When a free-standing (100) nanofilm (thickness 5.01 nm) of Ir (Fm-3m, #225) (conduction along [011] at 300 K, 26 atomic planes thick) is calculated with PBEsol on rescaled r2SCAN geometries (remark: not checked against measurements), the ballistic conductance per width is 110 G₀/nm, the ballistic conductance per cross-sectional area is 1.71 ×10¹⁵ S/m², the ratio to the bulk's ballistic conductance per area is 0.838 and the ratio to the bulk's conductivity (at the same constant relaxation time) is 0.728.
When the SiC (0001) surface (P6_3mc, #186) (6H, 30.2-Å-thick slab, (1×1) surface cell relaxed, cut across the 1.89 Å interplanar gap, Si- and C-terminated faces, Si atom lying 0.42 Å beneath the topmost atom of the C-terminated face) is calculated with DFT-r2SCAN (remark: may depend on the slab's thickness), the outward displacement from the bulk site is 0.04 Å, the lateral displacement from the bulk site is 0.00 Å, the Bader charge is 2.80 e, the shortest Si-C distance is 1.826 Å and the atomic magnetic moment is 0.05 μB.
We ran ωB97M-V//r2SCAN+rVV10 on RuCp2 adsorbed on hydroxylated α-Al2O3(0001), with 5.1 terminal OH and 5.1 bridging OH per nm² (molecularly adsorbed at 0.73 per nm²) (remark: not checked against measurements; a bond of the surface opens) and found that its adsorption energy (negative if bound) is -0.99 eV.
We ran HSE06 on r2SCAN geometries on a single Sn interstitial in amorphous SiO2 containing one OH group for every six Si atoms (q = 0, ensemble mean over amorphous models, lowest-energy site in each) (remark: not checked against measurements; the glass is a bond-switching model) and found that its solution energy (against a free Sn atom) is -1.80 eV.
When a Nb-on-Zr substitution in monoclinic ZrO2 (charge 0, spin 1/2, about C1 symmetry, nucleus: Zr with 7 O at 2.05 to 2.28 Å, 3.43 Å from the atom with the most spin) is calculated with r2SCAN on HSE06 geometries (remark: not checked against measurements), the quadrupole coupling eQVzz/h of ⁹¹Zr is -22.9 MHz.
When an O atom (bonded to 1 In and 2 Ga; 3.29 Å from the defect) at an O vacancy holding two H (charge 0; as two H on metals; the missing O was bonded to 2 In and 1 Ga; nearest metals In at 1.8 Å, Ga at 2.0 Å, In at 2.9 Å, Zn at 3.1 Å and In at 3.3 Å) in a-InGaZnO (In:Ga:Zn = 3:1:1) is calculated with LAK on r2SCAN geometries (remark: such values missed their lab check; a learned potential made the glass; includes a lasting rearrangement of the glass), the quadrupole coupling C_Q of ¹⁷O is 4.44 MHz.
We ran ωB97M-V/C-PCM//B3LYP-D4 on the aqueous reaction of water with the SiGe model cluster Ge(SiH3)(OH)2-SiH3 that breaks the Ge–Si bond (without additional explicit water molecules, etchant 1 mol L⁻¹, direct path (no adduct)) (remark: this method missed its lab check; ωB97M-V's barriers for Ge and SiGe are far above those from measured etch rates) and found that its Gibbs energy barrier at 25 °C (largest rise from the reactants or any minimum reached first) is 183.7 kJ/mol and its log10 of the Eyring rate per bond in s⁻¹ (25 °C, in pure water) is -19.4.
When the reaction Te-O + HF → Te-F + H-O of one molecule with one Te-O bond in TeO2 (amorphous) (single typical site: bond length 1.91 Å, Te under attack with 3 O neighbors, departing O with 2 Te neighbors and a bond angle of 131°) is calculated with r2SCAN+rVV10 (remark: this method missed its lab check on reaction energies; a learned potential made the glass; the molecule splits at another bond first; the attacked bond doesn't fully break), the free energy of reaction (each gas at 1 bar, 25 °C) is 0.24 eV, the free energy of reaction (each gas at 1 bar, 400 °C) is 0.78 eV and the free energy of reaction (each gas at 1 bar, 900 °C) is 1.46 eV.
We ran harmonic transition-state theory on r2SCAN+rVV10//rev-vdW-DF2 on the reaction Ni(CH3N(CH3)CH2CHN(CH3)CH3)Cl2* → NiCl2* + CH3N(CH3)CH2CHN(CH3)CH3* on Ni/Si-terminated NiSi(010) (axes b < a < c) (remark: the same calculation in rev-vdW-DF2 missed its lab check on barriers; further bonds break past the saddle) and found that its log10 of the forward rate constant in s⁻¹ (200 °C) is 11.5, its log10 of the forward rate constant in s⁻¹ (300 °C) is 11.8, its log10 of the forward rate constant in s⁻¹ (400 °C) is 12.0 and its log10 of the backward rate constant in s⁻¹ (300 °C, per site at unit coverages) is 2.5.
When an O atom (bonded to 2 In and 1 Zn; to 3 In and 1 Zn without the defect; 3.06 Å from the defect) at interstitial H (charge -1; as a hydroxyl; nearest metals In at 2.5 Å, In at 2.6 Å, In at 2.6 Å, Ga at 2.7 Å and Zn at 3.0 Å) in amorphous In-Ga-Zn oxide (In:Ga:Zn = 5:1:3) is calculated with HSE06 on r2SCAN geometries (remark: such values missed their lab check; a learned potential made the glass; it may ionize in a larger cell; metals trap two of the electrons, and in HSE06 such forms are almost never as stable as charge +1; the sign means little, as η is near 1), the quadrupole coupling C_Q of ¹⁷O is 2.63 MHz.
We ran RPBE//r2SCAN+rVV10 on the reaction La(CF3COO)* + F* + CF3COOH(g) → La(CF3COO)2* + HF(g) at a top La atom (originally bonded to 9 F) on LaF3 (0001) (1.33 nm² surface cell) (remark: not checked against measurements) and found that its reaction energy of the ligand's uptake is 0.40 eV.
We ran PBEsol at r2SCAN's lattice on a pair made of a P-on-Te substitution and a Cl-on-Te substitution in ZnTe (zinc telluride) (F-43m, #216) (Cs-symmetric defect, net charge 0) and found that its mean distance from P to 4 Zn neighbours (for the defect's P, 64-site cell, one k-point) is 2.322 Å and its mean distance from Cl to 3 Zn neighbours (for the defect's Cl, 64-site cell, one k-point) is 2.583 Å.